First-principles data

[r2SCAN+rVV10 with HSE06 band edges] P41212 SiO2(101)/P63/mmc WSe2(0001): valence band offset (film relative to the substrate) = -4.41 eV, conduction band offset (film relative to the substrate) = 1.73 eV
[HSE06 with r2SCAN's spin-orbit shift] vertical WTeS/PdSe2 heterostructure of monolayers: calculated energy gap of the bottom layer = 2.25 eV, calculated energy gap of the top layer = 1.65 eV
[r2SCAN+rVV10 with HSE06 band edges] Fm-3m HfO2(110)/Pnma Sr3GeO(100): valence band offset (film relative to the substrate) = -4.45 eV, conduction band offset (film relative to the substrate) = 0.328 eV
[r2SCAN+rVV10 with HSE06 band edges] Fm-3m RbCl(100)/Fm-3m KCl(100): valence band offset (film relative to the substrate) = 0.0813 eV, conduction band offset (film relative to the substrate) = -0.221 eV
[r2SCAN meta-GGA] Ir2HfIn [I4/mmm, No. 139]: ΔH_f = -0.76 eV per atom
[r2SCAN+rVV10 with HSE06 band edges] HfSe2 on ZrSeS (remark: this method failed a lab check: barrier for holes): valence band offset (bottom layer relative to the top layer) = -0.357 eV
[r2SCAN+rVV10] P63/mmc Ti(0001) grown on Fm-3m NaI(100), fit 2 (remark: this method failed a lab check: work of separation): interface separation energy = 0.691 J m-2
[HSE06+SOC] ZnTe/In0.5Ga0.5As interface, (110) orientation, at the in-plane lattice constant of InAs0.3125P0.6875 (remark: this method failed a lab check: barrier for electrons): conduction band offset (second layer relative to the first layer) = -1.53 eV